Calculated properties

Q: What does transition-state theory on optB88-vdW//r²SCAN+rVV10 give for bis(2,4-dimethylpentadienyl)ruthenium adsorbed on a full inhibitor layer of bis(dimethylamino)dimethylsilane (bound by SiMe2(NMe2)2 + H* → SiC4H12N* + C2H7N; 0.7 per nm²) on methylated amorphous SiO2 (a model of SiOCH), with 2.8 Si-CH3 and 1.4 OH per nm² (1.45 nm² cell, gas at 10 Pa) (remark: not checked against measurements; one patch of a glass that a learned potential made; the slab may have a lower form; with estimated vibrations)?
A: The log10 of the fractional coverage of physisorbed or chemisorbed intact molecules in equilibrium with the gas at 250 °C, not counting reactions is -6.4.

Task: estimate the transition-state theory on optB88-vdW//r²SCAN+rVV10 result for Mo(CO)6 adsorbed on a full inhibitor layer of 2,2,6,6-tetramethyl-3,5-heptanedione (enol) (bound by Hthd → C11H19O2* + ½ H2; 1.3 per nm²) on clean tungsten (110) surface (cell footprint 1.48 nm², gas pressure set to 10 Pa) (remark: not checked against measurements; it binds more strongly between the inhibitors; its electronic state is in doubt; with estimated vibrations).
Answer: log10 of the fractional coverage of physisorbed or chemisorbed intact molecules in equilibrium with the gas at 250 °C, not counting reactions -6.9

Q: What does transition-state theory on optB88-vdW//r²SCAN+rVV10 give for tetrakis(dimethylamido)hafnium adsorbed on a full inhibitor layer of hexafluoroacetylacetone (enol) (bound by Hhfac → C5HO2F6* + ½ H2; 2.5 per nm²) on clean ruthenium (0001) surface (cell footprint 1.57 nm², gas pressure set to 10 Pa) (remark: not checked against measurements; with estimated vibrations)?
A: The log10 of the fractional coverage of physisorbed or chemisorbed intact molecules in equilibrium with the gas at 250 °C, not counting reactions is -5.6.

Task: estimate the transition-state theory on rev-vdW-DF2//r²SCAN+rVV10 result for dichlorobis(cyclopentadienyl)hafnium adsorbed on amorphous HfO2 surface bearing 6.7 OH groups per nm² (cell footprint 1.19 nm², gas pressure set to 10 Pa) (remark: not checked against measurements; one patch of a glass that a learned potential made).
Answer: log10 of the fractional coverage of physisorbed or chemisorbed intact molecules in equilibrium with the gas at 250 °C, not counting reactions -3.3

Q: What does transition-state theory on optB88-vdW//r²SCAN+rVV10 give for diethyl disulfide adsorbed on amorphous Si3N4 with 4.3×10¹⁴ cm⁻² NH2 and 4.3×10¹⁴ cm⁻² NH (cell footprint 1.16 nm², gas pressure set to 10 Pa) (remark: not checked against measurements; one patch of a glass that a learned potential made; the slab has a lower form)?
A: The log10 of the fractional coverage of physisorbed or chemisorbed intact molecules in equilibrium with the gas at 250 °C, not counting reactions is -5.4.

Task: estimate the transition-state theory on rev-vdW-DF2//r²SCAN+rVV10 result for H2O adsorbed on a full inhibitor layer of butylphosphonic acid (bound by BuPO3H2 → PC4H10O3* + ½ H2; 5.9 per nm²) on clean molybdenum (110) surface (cell footprint 1.54 nm², gas pressure set to 10 Pa) (remark: r2SCAN+rVV10 missed its lab check on layers' densities and losses; includes a rearrangement of the surface).
Answer: log10 of the fractional coverage of physisorbed or chemisorbed intact molecules in equilibrium with the gas at 250 °C, not counting reactions -8.8

Task: estimate the transition-state theory on HSE06-D3(BJ)//r²SCAN+rVV10 result for MoCl5 adsorbed on a full inhibitor layer of butylphosphonic acid (bound by BuPO3H2 + OH* → PC4H10O3* + H2O; 5.4 per nm²) on amorphous Al2O3 surface bearing 7.2 OH groups per nm² (cell footprint 1.11 nm², gas pressure set to 10 Pa) (remark: not checked against measurements; one patch of a glass that a learned potential made; the reference layer relaxed to a lower form; the slab has a lower form; with estimated vibrations).
Answer: log10 of the fractional coverage of physisorbed or chemisorbed intact molecules in equilibrium with the gas at 400 °C, not counting reactions -9.0

Q: What does transition-state theory on optB88-vdW//r²SCAN+rVV10 give for trimethylaluminium adsorbed on a full inhibitor layer of acetic acid (bound by AcOH → C2H3O2* + ½ H2; 6.7 per nm²), less one molecule per cell, on clean copper (111) surface (cell footprint 1.48 nm², gas pressure set to 10 Pa) (remark: not checked against measurements; the inhibitors move aside, over an unknown barrier; with estimated vibrations)?
A: The log10 of the fractional coverage of physisorbed or chemisorbed intact molecules in equilibrium with the gas at 250 °C, not counting reactions is -3.3.